Formula; System; Theory; Remark; Result
bare β-Si3N4 (0001) surface; "surface Si atom (bonded to H and 3 N; 0.3 Å below the adsorbate-free surface's top heavy atom) beside intact adsorbed SiHMe3, θ = 0.67 nm⁻²"; PBEsol ΔSCF on r²SCAN+rVV10 geometries; "its lab check passed, but had no case like this; the surface is metastable, as it has a lower form; at best metastable, as a reacted form is lower"; "core-level Si 2p3/2 binding energy (from the vacuum level of the adsorbate-free surface, calibrated to one measured line) 106.78 eV; core-level Si 2p3/2 binding-energy shift (relative to the substrate's own line) 0.06 eV"
(101) face of alpha-cristobalite SiO2 carrying 4.9 hydroxyls per square nanometre as single silanols; "Si atom (in a molecule with no bond to the surface; bonded to O and 3 C) of intact adsorbed SiMe3(OH), θ = 0.61 nm⁻²"; HSE06 ΔSCF on r²SCAN+rVV10 geometries; its lab check passed, but had no case like this; "core-level Si 2p3/2 binding energy (from the vacuum level of the adsorbate-free surface, calibrated to one measured line) 106.65 eV; core-level Si 2p3/2 binding-energy shift (relative to the substrate's own line) -2.04 eV"
Si0.5Ge0.5(100)-p(2×2) (clean, asymmetric-dimer model); "surface Si atom (bonded to 3 Ge, and to N of the adsorbate; 0.4 Å below the adsorbate-free surface's top heavy atom) beside intact adsorbed HfCp(NMe2)3, θ = 0.82 nm⁻²"; r²SCAN ΔSCF on r²SCAN+rVV10 geometries; "its lab check passed, but had no case like this; one random arrangement of the alloy; partly dissociated, with a bond stretched by over 18%; at best metastable, as a reacted form is lower"; "core-level Si 2p3/2 binding energy (from the vacuum level of the adsorbate-free surface, calibrated to one measured line) 104.60 eV; core-level Si 2p3/2 binding-energy shift (relative to the substrate's own line) 0.39 eV; initial-state part of the Si 2p3/2 shift (relative to the substrate's own line) 0.31 eV; final-state (screening) part of the Si 2p3/2 shift (relative to the substrate's own line) 0.08 eV"
Si(100)-(2×1) with two H atoms per dimer, one at each end; "surface Si atom (bonded to 3 Si, and to Ni of the adsorbate; level with the adsorbate-free surface's top heavy atom) beside the adsorbed product of the step Si-H* + Ni(iPr-amd)2 → Si-Ni(iPr-amd)* + HiPr-amd (iPr-amd = N,N'-diisopropylacetamidinato), θ = 0.85 nm⁻²"; PBEsol ΔSCF on r²SCAN+rVV10 geometries; "its lab check passed, but had no case like this; the product may have lower forms"; "core-level Si 2p3/2 binding energy (from the vacuum level of the adsorbate-free surface, calibrated to one measured line) 103.67 eV; core-level Si 2p3/2 binding-energy shift (relative to the substrate's own line) -0.33 eV"
adsorbate-free (111) surface of CoSi2 with Si/Co/Si as its top three atomic layers; Si atom (bonded to 3 H and N) of intact adsorbed SiH3(NMe2), θ = 0.91 nm⁻²; PBEsol ΔSCF on r²SCAN+rVV10 geometries; "its lab check passed, but had no case like this; at best metastable, as a reacted form is lower"; "core-level Si 2p3/2 binding energy (from the Fermi level, calibrated to one measured line) 101.20 eV; core-level Si 2p3/2 binding-energy shift (relative to the substrate's own line) 1.63 eV"
hydroxyl-covered (0001) face of alpha-Al2O3 bearing 15.3 bridged OH groups per square nanometre; "Si atom (in a molecule with no bond to the surface; bonded to 3 O and C) of intact adsorbed SiPh(OMe)3, θ = 0.73 nm⁻²"; HSE06 ΔSCF on r²SCAN+rVV10 geometries; its lab check passed, but had no case like this; core-level Si 2p3/2 binding energy (from the vacuum level of the adsorbate-free surface, calibrated to one measured line) 107.02 eV